{"formula": "PbCdGeS4", "sg": "I-4", "case": "+1.2% biaxial strain in the (001) plane", "xc": "HSE06@PBE", "calculated min. direct gap [eV]": 3.097}
{"formula": "B2 YZn", "sg": "Pm-3m", "xc": "WC", "remark": "without LO-TO splitting", "highest phonon wavenumber at q = 0 (without LO–TO splitting) [cm-1]": 148}
{"formula": "TaVRe", "sg": "#74", "case": "+2% uniaxial strain parallel to [001]", "xc": "DFT (PBEsol)", "calculated Eg [eV]": 0.00}
{"formula": "defect chalcopyrite zinc gallium selenide", "case": "+3% biaxial strain parallel to (001)", "xc": "DFT-LDA", "directionally averaged hole effective mass (harmonic mean) [m0]": 0.510, "strain energy Es [meV atom⁻¹]": 7.745, "mean in-plane normal stress in the tension-positive convention [GPa]": 1.736}
{"formula": "WMoS4", "sg": "#164", "xc": "rev-vdW-DF2", "calculated min. direct gap [eV]": 1.492, "observed": "Mo0.5W0.5S2 (alloy, P63/mmc): smallest direct gap 1.86 eV (300 K, A exciton transition energy, exciton binding not added)"}
{"formula": "α-quartz germanium dioxide", "xc": "HSE06@PBE", "calculated Eg [eV]": 5.06, "observed": "band gap 6.6 eV (hexagonal, quartz type)"}
{"formula": "MnCu3", "sg": "#123", "xc": "PET-OMat-S (machine-learned potential)", "remark": "not the ground state", "isotropic shear modulus μ (Hill approximation) [GPa]": 42.46, "Hill Young's modulus EH [GPa]": 113.3, "elastic stiffness c11 [GPa]": 156.7, "elastic stiffness c12 [GPa]": 67.13, "elastic stiffness c13 [GPa]": 110.5, "elastic stiffness c33 [GPa]": 148.6}
{"formula": "La5ScO9", "sg": "#146", "xc": "DFT (PBE)", "calculated min. direct gap [eV]": 3.942}